Within r²SCAN, Ca2Rh2Ga3 [C2/m, #12] is found to have an absorption cross section per particle volume (C_abs/V) for a small sphere immersed in water, 400 to 700 nm of 19 μm²/μm³ and an absorption cross section per particle volume (C_abs/V) for a small sphere immersed in water, 700 to 1350 nm of 6.8 μm²/μm³.